Calculated properties

| Formula | Symmetry | Method | Result | measured |
|---|---|---|---|---|
| Ba3P2O | Pbam | r2SCAN+rVV10 | hole effective mass along [010] 0.47 m_0; hole eff. mass (a direction) 0.47 m_0; hole mass parallel to the c-axis 4.0 m_0 | - |
| O6Pm2RhSc | P2_1/c | DFT (r2SCAN) | density-of-states mass of conduction electrons 2.4 m_0; effective density of states for electrons at T = 300 K 9.2e+19 cm^-3; E_CB2 − E_CB1 0.00 eV; hole mass 3.7 m_0; hole DOS mass mdh 4.7 m_0; hole effective density of states (Nv) at 300 K 2.5e+20 cm^-3 | - |
| LaYRu2Si2 | P4mm | DFT (r2SCAN) | plasma energy 2.78 eV; RMS Fermi velocity 2.82 ×10⁵ m/s; ρ0 × λ 19.5 ×10⁻¹⁶ Ω m²; min. plasma freq. 2.55 eV; maximum plasma frequency 3.18 eV; ρ0λ along the best axis 16.4 ×10⁻¹⁶ Ω m² | - |
| CrO4Ti | P2/c | r2SCAN+U | mean atomic volume 9.8 Å³ per atom | - |
| O12Sb2Zn7 | C2/c | DFT (r2SCAN) | calculated smallest same-k valence-to-conduction gap with SOC 1.37 eV | - |
| MgIn2Te4 (magnesium indium telluride) | I-4 | r2SCAN shifted to the HSE06 gap+SOC | index of refraction at 589 nm for light polarized perpendicular to the c-axis 3.31; index of refraction along c at a wavelength of 589 nm 3.28 | - |
| TiNbRu2 | Fm-3m | DFT (r2SCAN) | real dielectric function ε1(633 nm) 21; imaginary permittivity ε″ at 633 nm 25 | - |
| CrSeCl | P3m1 | r2SCAN+rVV10 | hole effective mass mh* in the (001) plane 2.5 m_0; hole mass parallel to the c-axis 4.1 m_0 | - |
| GeInPt | R-3m | DFT (r2SCAN) | volume-normalised absorption cross-section of a small spherical particle in water over 400–700 nm 17 μm²/μm³; volume-normalised absorption cross-section of a small spherical particle in water over 700–1350 nm 4.9 μm²/μm³ | - |
| Br7In3S | P3m1 | r2SCAN+rVV10 | occupied Br 4p band centre relative to the VBM -1.49 eV | - |
| Ba2NRh | I-42d | r2SCAN+rVV10 | main component Vzz of the EFG tensor at Ba -25.5 ×10²¹ V/m²; asymmetry parameter η of the Ba EFG tensor 0.04; Ba quadrupolar coupling magnitude 146 MHz; position of the highest-frequency peak in the barium NQR spectrum 72.9 MHz; main component Vzz of the EFG tensor at Rh -17.9 ×10²¹ V/m²; asymmetry parameter η of the Rh EFG tensor 0.00 | - |
| CaGa2As2 | P63/mmc | DFT (r2SCAN) | elastic shear modulus 45.5 GPa; elastic modulus 110 GPa; Poisson's ratio 0.21; mass density 4.78 g/cm³; K 62.2 GPa; universal elastic anisotropy index 0.02 | CaGa2As2 (trigonal): density 4.793 g/cm³ (200 K, calculated from X-ray cell) |